Crystal, System, Method, Remark, Thermochemical threshold energy at 0 K [eV]
gas-phase dissociative electron attachment e⁻ + AlMe(iBu) → AlMe + iBu⁻, -, ωB97M-V//ωB97X-D3(BJ), not checked against measurements, 1.52
gas-phase dissociative ionization e⁻ + GaMe2(PH3) → GaMe(PH3) + CH3⁺ + 2 e⁻, -, r2SCAN-D4//ωB97X-D3(BJ), not checked against measurements, 11.83
the gas-phase dissociative ionization e⁻ + NbI4 → NbI3 + I⁺ + 2 e⁻, -, PBE0-D3(BJ)//ωB97X-D3(BJ), "not checked against measurements; includes a large, rough spin-orbit shift", 13.22
gas-phase dissociative ionization e⁻ + ZnCpMe → ZnMe⁺ + Cp + 2 e⁻, -, PBE0-D3(BJ)//ωB97X-D3(BJ), not checked against measurements, 10.28
process GeHBr2(g) + e⁻ → GeHBr(g) + Br⁺(g) + 2e⁻, -, CCSD(T)//ωB97X-D3(BJ), not checked against measurements, 13.62
gas-phase dissociative ionization e⁻ + InH2(NEtMe) → InH2⁺ + NEtMe + 2 e⁻, -, ωB97M-V//ωB97X-D3(BJ), not checked against measurements, 9.32
the gas-phase dissociative electron attachment e⁻ + ClO2F → ClOF⁻ + O, -, B2GP-PLYP-D3(BJ)//ωB97X-D3(BJ), not checked against measurements, -0.04
gas-phase ion-pair formation e⁻ + Sn(OMe) → Sn⁺ + OCH3⁻ + e⁻, -, ωB97M-V//ωB97X-D3(BJ), not checked against measurements, 8.66
gas-phase dissociative ionization e⁻ + GaMe(OMe) → Ga(OMe)⁺ + CH3 + 2 e⁻, -, r2SCAN-D4//ωB97X-D3(BJ), not checked against measurements, 9.86
"dissociative electron ionisation of an isolated Ni(CO)(PH3) molecule into Ni(PH3)⁺, neutral CO and 2 outgoing electrons", -, B2GP-PLYP-D3(BJ)//ωB97X-D3(BJ), not checked against measurements, 9.69
dissociative electron capture by Rh(NO) to form Rh + NO⁻ in the gas phase, -, r2SCAN-D4//ωB97X-D3(BJ), not checked against measurements; a ground state's spin is unsure; an atom's spin-orbit lowering may be too small, 2.65
"e + WCl(OH) → Cl + W(OH)+ + 2e (dissociative ionization, gas phase)", -, PBE0-D3(BJ)//ωB97X-D3(BJ), not checked against measurements; a ground state's spin is unsure, 11.99
process GeFBr(g) + e⁻ → GeF(g) + Br⁺(g) + 2e⁻, -, ωB97M-V//ωB97X-D3(BJ), not checked against measurements, 15.23
the gas-phase dissociative ionization e⁻ + BF2Cl → BF2 + Cl⁺ + 2 e⁻, -, B2GP-PLYP-D3(BJ)//ωB97X-D3(BJ), not checked against measurements, 18.02
the gas-phase ion-pair formation e⁻ + InMe2(OtBu) → InMe(OtBu)⁺ + CH3⁻ + e⁻, -, ωB97M-V//ωB97X-D3(BJ), not checked against measurements, 8.91
dipolar dissociation (DD) channel e⁻ + TaCl4(O2CH) → Cl⁻ + [TaCl3(O2CH)]⁺ + e⁻ (gas phase), -, r2SCAN-D4//ωB97X-D3(BJ), not checked against measurements, 7.33
process YFCl2(g) + e⁻ → YFCl(g) + Cl⁺(g) + 2e⁻, -, r2SCAN-D4//ωB97X-D3(BJ), not checked against measurements, 18.32
gas-phase dissociative electron attachment e⁻ + 1-C6H12 → CH2CHCH2CH2CH2 + CH3⁻, parent molecule: 1-hexene, PBE0-D3(BJ)//ωB97X-D3(BJ), not checked against measurements, 3.75
gas-phase ion-pair formation e⁻ + CF3COMe → CF3CO⁻ + CH3⁺ + e⁻, "parent molecule: 1,1,1-trifluoroacetone", CCSD(T)//ωB97X-D3(BJ), not checked against measurements, 12.02
gas-phase dissociative ionization e⁻ + InMe2(OH2) → InMe2⁺ + H2O + 2 e⁻, -, B2GP-PLYP-D3(BJ)//ωB97X-D3(BJ), not checked against measurements, 6.06
"e + Si(SiH3)Cl2 → Cl + Si(SiH3)Cl+ + 2e (dissociative ionization, gas phase)", -, r2SCAN-D4//ωB97X-D3(BJ), not checked against measurements, 11.83
ion-pair production in the gas phase (e + MoBr(CO) → CO⁺ + MoBr⁻ + e), -, B2GP-PLYP-D3(BJ)//ωB97X-D3(BJ), not checked against measurements, 14.27
dissociative electron attachment to gas-phase Ru(NH2)3 forming NH2⁻ and Ru(NH2)2, -, PBE0-D3(BJ)//ωB97X-D3(BJ), not checked against measurements; a ground state's spin is unsure, 2.74
the gas-phase ion-pair formation e⁻ + BiF3 → BiF2⁺ + F⁻ + e⁻, -, B2GP-PLYP-D3(BJ)//ωB97X-D3(BJ), not checked against measurements, 9.71